{"formula": "first transition state in the aqueous oxidation of the Si-Si bond of SiF2-Si on an edge of a ten-atom cage cut from silicon and capped with H, as on a (100) face (a cluster model of silicon) by H2SO5", "case": "3 further explicit waters, etchant at 1 mol/L, its parts already together, multistep oxidation; at this point: Si-O forms and H transfer", "xc": "ωB97M-V/SMD//B3LYP-D4", "Wiberg bond order between the central Si and the leaving Si": 0.91, "q_IAO(central Si) [e]": 1.16, "q_IAO(leaving Si) [e]": -0.02, "Wiberg index for the partially formed Si-O bond": 0.36}
{"formula": "first transition state in the aqueous cleavage of the Si-Si bond of SiH2(NH2)-SiH3 (a cluster model of silicon-rich nitride) by HF", "case": "3 further explicit waters, etchant at 1 mol/L, associative path; at this point: Si-F forms", "xc": "ωB97M-V/SMD//B3LYP-D4", "Wiberg bond order between the central Si and the leaving Si": 0.99, "q_IAO(central Si) [e]": 0.77, "q_IAO(leaving Si) [e]": 0.41, "Wiberg index for the partially formed Si-F bond": 0.14}
{"formula": "first intermediate in the aqueous cleavage of the Si-Si bond of Si(OH)3-Si(OH)3 (a cluster model of silicon) by HF", "case": "3 further explicit waters, etchant at 1 mol/L, associative path; at this point: adduct", "xc": "ωB97M-V/SMD//B3LYP-D4", "Wiberg bond order between the central Si and the leaving Si": 0.79, "q_IAO(central Si) [e]": 1.50, "q_IAO(leaving Si) [e]": 1.41, "WBI(Si–F, new bond)": 0.41}
{"formula": "second transition state in the aqueous oxidation of the Si-Si bond of SiHF-Si on an edge of a ten-atom cage cut from silicon and capped with H, as on a (100) face (a cluster model of silicon) by H2O2 with NH3", "case": "3 further explicit waters, etchant at 1 mol/L, its parts already together, multistep oxidation; at this point: Si-O forms, Si-Si breaks, O-O breaks and H transfer", "xc": "ωB97M-V/SMD//B3LYP-D4", "Wiberg bond order between the central Si and the leaving Si": 0.66, "q_IAO(central Si) [e]": 0.98, "q_IAO(leaving Si) [e]": -0.04}
{"formula": "first intermediate in the aqueous oxidation of the Si-Si bond of Si(OH)3-SiH2CH3 (a cluster model of carbon-doped silicon) by peracetic acid", "case": "3 further explicit waters, etchant at 1 mol/L, multistep oxidation; at this point: adduct", "xc": "ωB97M-V/SMD//B3LYP-D4", "Wiberg bond order between the central Si and the leaving Si": 0.82, "q_IAO(central Si) [e]": 1.50, "q_IAO(leaving Si) [e]": 0.52}
{"formula": "first transition state in the aqueous oxidation of the Si-Si bond of SiHF-Si on an edge of a ten-atom cage cut from silicon and capped with H, as on a (100) face (a cluster model of silicon) by H2SO5", "case": "3 further explicit waters, etchant at 1 mol/L, its parts already together, multistep oxidation; at this point: Si-O forms and H transfer", "xc": "ωB97M-V/SMD//B3LYP-D4", "Wiberg bond order between the central Si and the leaving Si": 0.94, "q_IAO(central Si) [e]": 0.77, "q_IAO(leaving Si) [e]": 0.01, "Wiberg index for the partially formed Si-O bond": 0.48}
{"formula": "intermediate in the aqueous oxidation of the Si-Si bond of SiH(OH)-Si on an edge of a ten-atom cage cut from silicon and capped with H, as on a (100) face (a cluster model of silicon) by H2SO5", "case": "3 further explicit waters, etchant at 1 mol/L, its parts already together, multistep oxidation; at this point: adduct", "xc": "ωB97M-V/SMD//B3LYP-D4", "Wiberg bond order between the central Si and the leaving Si": 0.87, "q_IAO(central Si) [e]": 0.88, "q_IAO(leaving Si) [e]": -0.03}
{"formula": "first transition state in the aqueous oxidation of the Si-Si bond of SiH(OH)2-SiH3 (a cluster model of silicon) by H2O2 with F⁻", "case": "3 further explicit waters, etchant at 1 mol/L, its parts already together, multistep oxidation; at this point: Si-O forms and H transfer", "xc": "ωB97M-V/SMD//B3LYP-D4", "Wiberg bond order between the central Si and the leaving Si": 0.91, "q_IAO(central Si) [e]": 1.22, "q_IAO(leaving Si) [e]": 0.29, "Wiberg index for the partially formed Si-O bond": 0.29}